beta-Ga2O3 in C2/m, Al on Ga's site next to Be on Ga's site, charge +1, spin 1, on the Ga site with 4 O at a mean 1.84 Å and the Ga site with 6 O at a mean 2.00 Å, about C1 symmetry, nucleus: Be with 4 O at 1.59 to 1.80 Å, part of the defect, 1.8 Å from the atom with the most spin | r2SCAN on HSE06 geometries | ⁹Be Fermi contact parameter 3.31 MHz | axial component b of the beryllium-9 hyperfine tensor (A∥ = A_iso + 2b) 0.53 MHz | ⁹Be nuclear quadrupolar coupling constant C_Q -0.86 MHz | Voronoi spin population of the atom -0.016 electrons
c-boron nitride, complex of a missing N atom and a Be dopant on a B site, charge +1, spin 1/2, about C3v symmetry, nucleus: Be with 3 N at 1.60 Å, part of the defect, 2.85 Å from the atom with the most spin | r2SCAN on HSE06 geometries | ⁹Be Fermi contact parameter 0.00 MHz | axial component b of the beryllium-9 hyperfine tensor (A∥ = A_iso + 2b) -1.53 MHz | ⁹Be nuclear quadrupolar coupling constant C_Q 2.22 MHz | Voronoi spin population of the atom 0.111 electrons
4H-SiC in P63mc, Be on Si's site next to Mg on Si's site, 4H polytype, charge -1, spin 1/2, on the hexagonal site of Si and the hexagonal site of Si, about C1 symmetry, nucleus: Be with 3 C at 1.78 to 1.82 Å, part of the defect, 3.61 Å from the atom with the most spin | r2SCAN on HSE06 geometries (remark: may be spin-contaminated) | ⁹Be Fermi contact parameter 0.03 MHz | axial component b of the beryllium-9 hyperfine tensor (A∥ = A_iso + 2b) 0.55 MHz | ⁹Be nuclear quadrupolar coupling constant C_Q 1.35 MHz | Voronoi spin population of the atom -0.016 electrons
diamond (carbon), complex of substitutional Be and substitutional Al, charge 0, spin 1/2, about Cs symmetry, nucleus: Be with 6 C at 1.63 to 1.89 Å and 1 Al at 1.94 Å, part of the defect, 3.4 Å from the atom with the most spin | HSE06 hybrid DFT | ⁹Be Fermi contact parameter 0.69 MHz | axial component b of the beryllium-9 hyperfine tensor (A∥ = A_iso + 2b) -0.30 MHz | ⁹Be nuclear quadrupolar coupling constant C_Q 1.55 MHz | EFG asymmetry (V_xx − V_yy)/V_zz 0.17 | Voronoi spin population of the atom 0.008 electrons | l = 1 component of the spin population in the atom's PAW sphere 0.008 electrons